First-principles data

| crystal | space group | case | functional | remark | result | measured |
|---|---|---|---|---|---|---|
| ilmenite CdSnO3 | R-3 | Ir substituting for Cd, 1 in 8 | PET-OMat-S+D3(BJ) (machine-learned potential) | - | substitution energy 3.51 eV | - |
| ScHfCo2 | No. 123 | (110) face, 4.4 Å film | HSE | - | calculated band gap 0.00 eV | - |
| Ba2InSe4 | No. 11 | - | r²SCAN | - | mean distance from Se to its nearest neighbour 2.586 Å | - |
| Ta6W5Mo | No. 71 | - | EAM (force field) | - | lowest optical phonon at the zone centre (negative if imaginary) 82.09 cm⁻¹ | - |
| GaAlAsSb | No. 25 | (100) face, 10.5 Å film | HISS | - | ionization potential 5.31 eV | - |
| Y5SbSe4 | No. 12 | bromine dopant on a selenium site (site 2 of 2), 1 in 20 | LDA | doubtful: it includes the strain energy of another functional's geometry | substitution energy 1.28 eV | - |
| RbCaBrI2 | P21/m | - | MACE-MPA-0 (machine-learned potential) | - | formation energy -1.85 eV/atom | - |
| Ca5Sn2Sb | No. 140 | neutral nitrogen interstitial defect, 32-atom cell | HISS | - | density of states within about 0.4 eV of the Fermi level 0.168 states/eV per atom | - |
| Zr5V2C2N5 | No. 1 | neutral nitrogen vacancy (site 5 of 5), 28-atom cell | HSE | doubtful: the cells may differ in a second way, such as a distortion that only some of them made, so their differences needn't come from the stated change | density of states within about 0.4 eV of the Fermi level 0.265 states/eV per atom | - |
| rhombohedral BiAlO3 | R3c | Zr substituting for Al, 1 in 8 | HSE | doubtful: it includes the strain energy of another functional's geometry | substitution energy 0.76 eV | - |
| TaTi3C4 | No. 65 | - | r2SCAN+SOC | - | density of states within about 0.4 eV of the Fermi level 0.221 states/eV per atom | - |
| V2MoCr | Fm-3m | (110) surface, 12.6 Å film | LDA | doubtful: it includes the strain energy of another functional's geometry | surface energy 3.17 J/m2 | - |
| TiWSi4 | No. 12 | (001) face, 14.1 Å film | r²SCAN | - | mean distance to the nearest neighbour 2.470 Å; distance between the film's outermost nuclei 12.88 Å; shortest distance between two atoms 2.342 Å | - |
| Hg2Zn2SeTe3 | No. 156 | (11-20) face, 6.6 Å film | HSE | - | ionization potential 5.88 eV | - |
| Ni6Ga2N | No. 225 | - | HSE | - | calculated band gap 0.00 eV | - |
| SiSn | P4322 | (001) surface, 7.4 Å film, hydrogen-capped | r²SCAN | - | electron affinity 3.59 eV | - |
| Ba2As5P | No. 8 | - | PET-OMat-S (machine-learned potential) | - | transverse speed of sound in a polycrystal 1.922 km/s; elastic Debye temperature 208.6 K | - |
| Zr3CN2 | No. 187 | fluorine dopant on a nitrogen site (site 1 of 2), 1 in 12 | GGA-PBEsol | - | substitution energy -0.26 eV | - |
| VGaO2 | No. 166 | - | PET-MAD-S 1.6 (machine-learned potential) | - | shear modulus (Hill average) 121.8 GPa; Young's modulus (Hill average) 298.2 GPa; elastic constant C11 366.5 GPa; elastic constant C12 186.6 GPa; elastic constant C13 -3.48 GPa; elastic constant C33 530.7 GPa | - |
| Sr4Mg3Al | No. 123 | neutral magnesium vacancy (14-fold site), 32-atom cell | HSE12 | - | density of states within about 0.4 eV of the Fermi level 0.623 states/eV per atom | - |
| Mo6SnSe8 Chevrel phase | - | - | r²SCAN | - | lattice constant a 9.627 Å; lattice constant c 11.94 Å | a = 9.56, c = 11.83 Å (rhombohedral, hexagonal axes) |
| Mg3Y3Ir2Au | P-62m | - | LDA | - | density of states within about 0.4 eV of the Fermi level 0.627 states/eV per atom | - |
| GaB2P2Sb | P3m1 | (11-20) surface, 9.0 Å film | HSE | - | calculated smallest direct gap 1.123 eV | - |
| Ga7AlSb8 | No. 25 | - | r²SCAN | - | calculated widest gap near the Fermi level 0.504 eV; calculated gap between filled and empty levels 0.504 eV | - |
| SrO2 | No. 63 | (100) face, 10.3 Å film | LDA | - | electron affinity 1.10 eV | - |
| HfTeH2 | No. 160 | (11-20) face, 7.1 Å film | LDA | - | calculated band gap 0.94 eV | - |
| Ba2Ir2BSn2 | No. 12 | ruthenium dopant on an iridium site, 1 in 8 | HSE | - | substitution energy 0.72 eV | - |
| Sc5Rh2Au | No. 69 | neutral gold vacancy, 32-atom cell, from the pure elements | PET-MAD-S 1.6 (machine-learned potential) | doubtful: it relaxed to a cell whose proportions differ from the given one's by over 8% | formation energy 2.77 eV | - |
| Li2Ag2TiS4 | I-42m | Zr substituting for Ti, 1 in 4 | RS-DDH | - | calculated widest gap near the Fermi level 2.959 eV; calculated gap between filled and empty levels 2.959 eV | - |
| Al8AsSb7 | P3m1 | Cd substituting for Al (site 6 of 8), 1 in 32 | r2SCAN+D4 | doubtful: the moment doesn't fit the electron count, so bands are partly filled on this k-mesh | net spin moment of the cell 0.556 μB; largest spin moment on one atom 0.068 μB | - |
| Y7Rh3 | P63mc | neutral Y vacancy (site 1 of 3), 40-atom cell | HSE | - | density of states within about 0.4 eV of the Fermi level 0.734 states/eV per atom | - |
| In7P2Sb5 | No. 8 | zinc dopant on an indium site (site 4 of 7), 1 in 21 | vdW-DF2 | - | calculated gap between filled and empty levels 0.000 eV | - |